Calculated properties

Formula & Case & Theory & Remark & Electronic energy of the reactant complex relative to the isolated reactants [kJ mol⁻¹] & Electronic energy ΔE of the first TS (formation of the silicon-oxygen bond) with the isolated reactants as zero [kJ mol⁻¹] & Relative electronic energy of the adduct intermediate (separated reactants set to zero) [kJ mol⁻¹] & ΔE$_{TS2}$ vs. isolated reactants, Ge-O formation + Si-Ge scission + O-O scission [kJ mol⁻¹] & Electronic energy of the exit-channel complex relative to the separated-reactant asymptote [kJ mol⁻¹] \\
\hline
Si–Ge bond oxidation by aqueous H$_{2}$O$_{2}$/NH$_{3}$ in the SiH(GeH$_{3}$)$_{2}$-GeH$_{3}$ cluster model of SiGe & 3 more explicit waters, c(etchant) = 1 mol/L, etchant preassembled, oxidation in multiple steps & ωB97M-V/SMD//B3LYP-D4 & this method missed its lab check & -27.8 & -2.7 & -10.2 & 28.9 & -445.1 \\